According to r²SCAN ΔSCF on r²SCAN+rVV10 geometries, a C atom (bonded to 3 H and Si; one of 3 alike) of intact adsorbed SiMe3Cl on Ru(0001) (clean surface) (adsorbate coverage of 0.99 per nm²) (remark: its lab check passed, but had no case like this; at best metastable, as a reacted form is lower) has a core-level C 1s binding energy (from the Fermi level, calibrated to one measured line) of 284.23 eV.
According to r²SCAN ΔSCF on r²SCAN+rVV10 geometries, a C atom (bonded to 3 H and N; one of 6 alike) of intact adsorbed ZrCp(NMe2)3 on surface-hydroxylated m-HfO<sub>2</sub>(-111) (2.3 OH_t and 2.3 OH_br per nm²) (adsorbate coverage of 0.76 per nm²) (remark: its lab check passed, but had no case like this) has a core-level C 1s binding energy (from the vacuum level of the adsorbate-free surface, calibrated to one measured line) of 290.87 eV.